Computed values

compound  space group  functional  result
HgMg2S3  Fdd2  r2SCAN  Mg rms displacement from equilibrium along a, ⟨u_a²⟩^(1/2), at 298 K 0.126 Å; rms displacement of Mg along the b axis at 298 K 0.118 Å; root-mean-square displacement of magnesium along the c axis at 298 K 0.122 Å; Hg rms displacement from equilibrium along a, ⟨u_a²⟩^(1/2), at 298 K 0.159 Å; rms displacement of Hg along the b axis at 298 K 0.154 Å; root-mean-square displacement of mercury along the c axis at 298 K 0.160 Å
CaLaPS  R3m  r2SCAN+rVV10  root-mean-square displacement of sulfur along the c axis at 298 K 0.089 Å; root-mean-square displacement of sulfur perpendicular to the c axis at 298 K 0.091 Å
Ga2Mn3O8  C2/m  r2SCAN+U  O rms displacement from equilibrium along a, ⟨u_a²⟩^(1/2), at 298 K 0.079 Å; rms displacement of O along the b axis at 298 K 0.067 Å; root-mean-square displacement of oxygen along the c axis at 298 K 0.078 Å
BaSe4TiZn  P4/nbm  r2SCAN+rVV10  root-mean-square displacement of selenium along the c axis at 298 K 0.106 Å; root-mean-square displacement of selenium perpendicular to the c axis at 298 K 0.122 Å
FeB4O7  P21/m  r2SCAN+U  O rms displacement from equilibrium along a, ⟨u_a²⟩^(1/2), at 298 K 0.062 Å; rms displacement of O along the b axis at 298 K 0.060 Å; root-mean-square displacement of oxygen along the c axis at 298 K 0.062 Å
CuPSiZr  P4/nmm  r2SCAN  root-mean-square displacement of zirconium along the c axis at 298 K 0.058 Å; root-mean-square displacement of zirconium perpendicular to the c axis at 298 K 0.057 Å; root-mean-square displacement of copper along the c axis at 298 K 0.087 Å; root-mean-square displacement of copper perpendicular to the c axis at 298 K 0.081 Å; root-mean-square displacement of silicon along the c axis at 298 K 0.067 Å; root-mean-square displacement of silicon perpendicular to the c axis at 298 K 0.067 Å
CuHg2GaS4  I-4  r2SCAN  root-mean-square displacement of copper along the c axis at 298 K 0.130 Å; root-mean-square displacement of copper perpendicular to the c axis at 298 K 0.131 Å; root-mean-square displacement of mercury along the c axis at 298 K 0.169 Å; root-mean-square displacement of mercury perpendicular to the c axis at 298 K 0.147 Å; root-mean-square displacement of gallium along the c axis at 298 K 0.100 Å; root-mean-square displacement of gallium perpendicular to the c axis at 298 K 0.098 Å
AgGeInSe4  I-4  r2SCAN+rVV10  root-mean-square displacement of selenium along the c axis at 298 K 0.119 Å; root-mean-square displacement of selenium perpendicular to the c axis at 298 K 0.114 Å
Sc4Se5S  C2/m  r2SCAN  S rms displacement from equilibrium along a, ⟨u_a²⟩^(1/2), at 298 K 0.087 Å; rms displacement of S along the b axis at 298 K 0.085 Å; root-mean-square displacement of sulfur along the c axis at 298 K 0.089 Å
V2SiO4  Pnma  r2SCAN+U  O rms displacement from equilibrium along a, ⟨u_a²⟩^(1/2), at 298 K 0.075 Å; rms displacement of O along the b axis at 298 K 0.074 Å; root-mean-square displacement of oxygen along the c axis at 298 K 0.069 Å
Mg2O6ScTa  R3  r2SCAN  root-mean-square displacement of oxygen along the c axis at 298 K 0.074 Å; root-mean-square displacement of oxygen perpendicular to the c axis at 298 K 0.070 Å
SrBiCuSe3  P21/m  r2SCAN+rVV10  Sr rms displacement from equilibrium along a, ⟨u_a²⟩^(1/2), at 298 K 0.112 Å; rms displacement of Sr along the b axis at 298 K 0.095 Å; root-mean-square displacement of strontium along the c axis at 298 K 0.116 Å; Bi rms displacement from equilibrium along a, ⟨u_a²⟩^(1/2), at 298 K 0.108 Å; rms displacement of Bi along the b axis at 298 K 0.098 Å; root-mean-square displacement of bismuth along the c axis at 298 K 0.117 Å
ZnSiF6  R-3  r2SCAN  root-mean-square displacement of zinc along the c axis at 298 K 0.085 Å; root-mean-square displacement of zinc perpendicular to the c axis at 298 K 0.088 Å; root-mean-square displacement of silicon along the c axis at 298 K 0.073 Å; root-mean-square displacement of silicon perpendicular to the c axis at 298 K 0.078 Å; root-mean-square displacement of fluorine along the c axis at 298 K 0.105 Å; root-mean-square displacement of fluorine perpendicular to the c axis at 298 K 0.104 Å
HfZr3O8  I-42m  r2SCAN  root-mean-square displacement of hafnium along the c axis at 298 K 0.069 Å; root-mean-square displacement of hafnium perpendicular to the c axis at 298 K 0.066 Å; root-mean-square displacement of zirconium along the c axis at 298 K 0.066 Å; root-mean-square displacement of zirconium perpendicular to the c axis at 298 K 0.065 Å; root-mean-square displacement of oxygen along the c axis at 298 K 0.074 Å; root-mean-square displacement of oxygen perpendicular to the c axis at 298 K 0.085 Å
CsCrV2O7  P2/c  r2SCAN+U  Cs rms displacement from equilibrium along a, ⟨u_a²⟩^(1/2), at 298 K 0.137 Å; rms displacement of Cs along the b axis at 298 K 0.115 Å; root-mean-square displacement of cesium along the c axis at 298 K 0.105 Å; Cr rms displacement from equilibrium along a, ⟨u_a²⟩^(1/2), at 298 K 0.080 Å; rms displacement of Cr along the b axis at 298 K 0.059 Å; root-mean-square displacement of chromium along the c axis at 298 K 0.061 Å
Ca3TaN3  Cmcm  r2SCAN  Ca rms displacement from equilibrium along a, ⟨u_a²⟩^(1/2), at 298 K 0.083 Å; rms displacement of Ca along the b axis at 298 K 0.089 Å; root-mean-square displacement of calcium along the c axis at 298 K 0.082 Å; Ta rms displacement from equilibrium along a, ⟨u_a²⟩^(1/2), at 298 K 0.065 Å; rms displacement of Ta along the b axis at 298 K 0.064 Å; root-mean-square displacement of tantalum along the c axis at 298 K 0.066 Å
MgAlO(PO4)  P21/c  r2SCAN  P rms displacement from equilibrium along a, ⟨u_a²⟩^(1/2), at 298 K 0.064 Å; rms displacement of P along the b axis at 298 K 0.064 Å; root-mean-square displacement of phosphorus along the c axis at 298 K 0.072 Å; O rms displacement from equilibrium along a, ⟨u_a²⟩^(1/2), at 298 K 0.091 Å; rms displacement of O along the b axis at 298 K 0.088 Å; root-mean-square displacement of oxygen along the c axis at 298 K 0.095 Å
rhombohedral Al4C3  R-3m  r2SCAN  root-mean-square displacement of aluminum along the c axis at 298 K 0.061 Å; root-mean-square displacement of aluminum perpendicular to the c axis at 298 K 0.065 Å; root-mean-square displacement of carbon along the c axis at 298 K 0.062 Å; root-mean-square displacement of carbon perpendicular to the c axis at 298 K 0.062 Å
MnSnO3  R3c  r2SCAN+U  root-mean-square displacement of manganese along the c axis at 298 K 0.086 Å; root-mean-square displacement of manganese perpendicular to the c axis at 298 K 0.072 Å; root-mean-square displacement of tin along the c axis at 298 K 0.058 Å; root-mean-square displacement of tin perpendicular to the c axis at 298 K 0.055 Å; root-mean-square displacement of oxygen along the c axis at 298 K 0.083 Å; root-mean-square displacement of oxygen perpendicular to the c axis at 298 K 0.073 Å
B2Ir2Pr  Fddd  r2SCAN  B rms displacement from equilibrium along a, ⟨u_a²⟩^(1/2), at 298 K 0.096 Å; rms displacement of B along the b axis at 298 K 0.078 Å; root-mean-square displacement of boron along the c axis at 298 K 0.083 Å
BOYS (Sr3Y(BO3)3)  R-3  r2SCAN  root-mean-square displacement of oxygen along the c axis at 298 K 0.100 Å; root-mean-square displacement of oxygen perpendicular to the c axis at 298 K 0.110 Å
FeOSe  P21/c  r2SCAN  Fe rms displacement from equilibrium along a, ⟨u_a²⟩^(1/2), at 298 K 0.106 Å; rms displacement of Fe along the b axis at 298 K 0.086 Å; root-mean-square displacement of iron along the c axis at 298 K 0.100 Å; O rms displacement from equilibrium along a, ⟨u_a²⟩^(1/2), at 298 K 0.094 Å; rms displacement of O along the b axis at 298 K 0.091 Å; root-mean-square displacement of oxygen along the c axis at 298 K 0.093 Å
Ba2CuFO2  R-3m  r2SCAN  root-mean-square displacement of barium along the c axis at 298 K 0.151 Å; root-mean-square displacement of barium perpendicular to the c axis at 298 K 0.111 Å; root-mean-square displacement of copper along the c axis at 298 K 0.152 Å; root-mean-square displacement of copper perpendicular to the c axis at 298 K 0.130 Å; root-mean-square displacement of oxygen along the c axis at 298 K 0.160 Å; root-mean-square displacement of oxygen perpendicular to the c axis at 298 K 0.126 Å
BaSe4Y2  Pnma  r2SCAN+rVV10  Ba rms displacement from equilibrium along a, ⟨u_a²⟩^(1/2), at 298 K 0.101 Å; rms displacement of Ba along the b axis at 298 K 0.091 Å; root-mean-square displacement of barium along the c axis at 298 K 0.102 Å; Y rms displacement from equilibrium along a, ⟨u_a²⟩^(1/2), at 298 K 0.096 Å; rms displacement of Y along the b axis at 298 K 0.086 Å; root-mean-square displacement of yttrium along the c axis at 298 K 0.090 Å